Calculated properties

Mg2PbZrO6 (Fm-3m, No. 225); GGA-PBE (remark: doubtful: it includes the strain energy of another functional's geometry); formation energy -1.64 eV/atom
VNbO4 (Pmma, No. 51); GGA-PBE; formation energy -2.41 eV/atom
ordered In0.4Ga0.6P (C2, No. 5); PET-MAD-S 1.6+D3(BJ) (machine-learned potential); formation energy -0.44 eV/atom
Pb2CGe (Pm, No. 6); PET-OMat-S (machine-learned potential); formation energy 0.62 eV/atom
Sr3Zr2RuO9 (P4/mmm, No. 123); r²SCAN; formation energy -3.03 eV/atom
ordered Ta0.5Nb0.5Bi (Pc, No. 7); DFT-LDA (remark: doubtful: it includes the strain energy of another functional's geometry); formation energy 0.33 eV/atom
ordered Sn0.25Ge0.75S (Cmmm, No. 65); GGA-PBEsol (remark: doubtful: it includes the strain energy of another functional's geometry); formation energy -0.31 eV/atom
Pb2SnTiO6 (P4/mmm, No. 123); r²SCAN; formation energy -2.03 eV/atom
CaVO3 (Cmcm); vdW-DF (remark: doubtful: it includes the strain energy of another functional's geometry); formation energy -3.08 eV/atom
NaScBi2Sb2 (Pm, No. 6); GGA-PBEsol; formation energy -0.34 eV/atom
NbTiO4 (P2_1/c, No. 14); GGA-PBE (remark: doubtful: it includes the strain energy of another functional's geometry); formation energy -2.74 eV/atom
CuPt-ordered Ga0.5Al0.5As; SevenNet-0 (machine-learned potential); formation energy -0.43 eV/atom
Bi2Sb2STe5, sheet; PBEsol+D3(BJ); formation energy -0.06 eV/atom
LiScAs2O7 (C2, No. 5); SevenNet-0 (machine-learned potential); formation energy -1.97 eV/atom
HfSiTe (P4/nmm, No. 129); PET-OMAD-S (machine-learned potential) (remark: doubtful: it includes the strain energy of another functional's geometry); formation energy -0.77 eV/atom
In2GaP3 (Cm, No. 8), Cm-ordered; r²SCAN (remark: doubtful: it includes the strain energy of another functional's geometry); formation energy -0.39 eV/atom